[r2SCAN] orthorhombic ErPtGe₂ (space group Immm): states at the Fermi level per eV per atom of its element (Er 5d) = 0.37, states at the Fermi level per eV per atom of its element (Pt 5d) = 0.14, states at the Fermi level per eV per atom of its element (Ge 4s) = 0.029, states at the Fermi level per eV per atom of its element (Ge 4p) = 0.19
[r2SCAN] tetragonal Zr₂TiInC (space group P4/mmm): log moment slope with log volume = 2.55, hydrostatic bulk modulus = 139 GPa
[r2SCAN+rVV10] orthorhombic BaCaZnSb₂ (space group Cmc2₁): mean Bader basin volume (Ba) = 30.6 Å³, mean Bader basin volume (Ca) = 14.5 Å³, mean Bader basin volume (Zn) = 19.2 Å³, mean Bader basin volume (Sb) = 45.6 Å³
[r2SCAN] cubic HfFeSb (space group F4̄3m): site moments (Hf) = -0.27 μB, site moments (Fe) = 1.52 μB
[r2SCAN] triclinic Cr₃Ni₆Rh₂ (space group P1̄): net magnetic moment = 0.00 μB per atom
[r2SCAN] Sr2Zn3Al (space group Cm): elastic constant (C11) = 62.4 GPa, elastic constant (C12) = 26.2 GPa, elastic constant (C13) = 21.2 GPa, elastic constant (C22) = 94.3 GPa, elastic constant (C23) = 27.1 GPa, elastic constant (C33) = 61.6 GPa
[r2SCAN] triclinic NbO₂F (space group P1̄): nearest neighbours (Nb–O) = 1.81 Å, nearest neighbours (Nb–F) = 1.97 Å
[r2SCAN shifted to the HSE06 gap] orthorhombic ErP₅O₁₄ (space group Pnma): refractive index at long wavelengths = 1.61, electronic permittivity = 2.60, refractive index at 589 nm = 1.62, birefringence at long wavelengths = 0.022, birefringence at 589 nm = 0.023, Abbe number = 82
[r2SCAN] trigonal KAg₃Mn(CN)₆ (space group P312): mean Bader basin volume (K) = 20.7 Å³, mean Bader basin volume (Ag) = 24.2 Å³, mean Bader basin volume (Mn) = 10.0 Å³, mean Bader basin volume (C) = 13.5 Å³, mean Bader basin volume (N) = 20.6 Å³
[r2SCAN] orthorhombic MnP₂ (space group Pnnm): plasma frequency = 1.39 eV, rms Fermi velocity = 1.74 ×10⁵ m/s, resistivity times mean free path = 51.9 ×10⁻¹⁶ Ω m², lowest plasma frequency = 1.11 eV, highest plasma frequency = 1.62 eV, resistivity times mean free path along best axis = 45.9 ×10⁻¹⁶ Ω m²
[r2SCAN] Ta4VB6 (space group Cmmm): states at Fermi level with spin-orbit coupling = 0.29 per eV per atom, cohesive energy with spin-orbit coupling = 7.35 eV/atom
[r2SCAN+rVV10] CH3O4PZn (space group R-3): hole mass (in the ab plane) = 9.1 m_e, hole mass (along c) = 4.5 m_e
[r2SCAN+rVV10] Cu2ZnNiTe4 (space group I-42m): log moment slope with log volume = 6.01, hydrostatic bulk modulus = 58.8 GPa
[r2SCAN] monoclinic Y₆AsP₂S₃ (space group C2/m): states at the Fermi level = 0.32 per eV per atom
[r2SCAN+rVV10] monoclinic AuAsTe (space group Cm): electrons per atom (filled shells, Au 5d) = 9.5, band centre from the Fermi level (filled shells, Au 5d) = -4.84 eV, electrons per atom (filled shells, As 4s) = 1.8, band centre from the Fermi level (filled shells, As 4s) = -10.81 eV, electrons per atom (filled shells, As 4p) = 3.4, band centre from the Fermi level (filled shells, As 4p) = -3.40 eV
[r2SCAN+U] monoclinic MgCo₂(PO₄)₂ (space group C2/c): mean Bader charge (Mg) = 1.79 e, mean Bader charge (Co) = 1.44 e, mean Bader charge (P) = 3.88 e, mean Bader charge (O) = -1.56 e
[r2SCAN] rhombohedral Sc₄MgIr₂Zn (space group R3̄m): interband ε2 (3 eV) = 12, interband ε2 (5 eV) = 9.9
[r2SCAN+rVV10] monoclinic Sr₃Au₂Sb₂ (space group C2/m): permittivity at 633 nm (ε1) = 5.7, permittivity at 633 nm (ε2) = 7.1
[r2SCAN] trigonal HfZrBiP (space group P3̄m1): nearest neighbours (Hf–P) = 2.58 Å, nearest neighbours (Zr–P) = 2.60 Å, nearest neighbours (Hf–Bi) = 3.01 Å
[r2SCAN] cubic LiSr₂OsO₆ (space group Fm3̄m): formation energy = -2.24 eV per atom
[r2SCAN] rhombohedral K₂YbNb₆Cl₁₈ (space group R3̄): volume = 23.9 Å³ per atom
[r2SCAN] tetragonal Ti₂IrPtCu₂In₂ (space group P4̄m2): states at Fermi level with spin-orbit coupling = 0.63 per eV per atom
[r2SCAN] monoclinic Mg₂Ag₆Zn₃ (space group C2/m): nearest neighbours (Ag–Zn) = 2.63 Å, nearest neighbours (Mg–Zn) = 2.73 Å
[r2SCAN] Ba6Bi2Te3O18 (space group Immm): density = 6.88 g/cm³
[r2SCAN+rVV10] Cs3RbNp2Te6 (space group C2/m): electron mass (at 2° from a) = 23 m_e, electron mass (along b) = 50 m_e
[HSE06] orthorhombic BaEu₂CoO₅ (space group Immm): computed least direct gap = 1.02 eV
[r2SCAN] HfIr (space group Cmcm): nearest neighbours (Hf–Ir) = 2.69 Å
[r2SCAN+rVV10] triclinic C₁₅H₁₅NO₈ (space group P1̄): energy above hull = 325 meV/atom, cohesive energy = 4.90 eV/atom, density = 1.54 g/cm³
[r2SCAN+rVV10] monoclinic C₇H₁₀Cl₂F₆N₃O₄P₃ (space group P2₁): electrons per atom (filled shells, O 2p) = 4.6, band centre from the valence band top (filled shells, O 2p) = -3.78 eV, electrons per atom (filled shells, N 2p) = 4.4, band centre from the valence band top (filled shells, N 2p) = -2.27 eV, electrons per atom (filled shells, Cl 3p) = 5.2, band centre from the valence band top (filled shells, Cl 3p) = -2.33 eV
[r2SCAN] tetragonal MoMnCo₂ (space group P4/mmm): electrons per atom (filled shells, Mo 4d) = 5.5, band centre from the Fermi level (filled shells, Mo 4d) = -2.91 eV, electrons per atom (filled shells, Mn 3d) = 5.6, band centre from the Fermi level (filled shells, Mn 3d) = -2.61 eV, electrons per atom (filled shells, Co 3d) = 7.7, band centre from the Fermi level (filled shells, Co 3d) = -2.59 eV
[r2SCAN+rVV10] monoclinic C₁₂H₁₂CoN₁₀O₂S₂ (space group P2₁/c): field gradient Vzz (Co) = -12.1 ×10²¹ V/m², field gradient's asymmetry (Co) = 0.94, quadrupole coupling size (Co) = 122 MHz, highest NQR line (Co) = 23.7 MHz, field gradient Vzz (O) = -13.1 ×10²¹ V/m², field gradient's asymmetry (O) = 0.75
[r2SCAN] monoclinic La₃ZnSn (space group C2/m): width of hyperbolic range = 0.00 eV, mean interband ε2 from 800 to 2500 nm = 35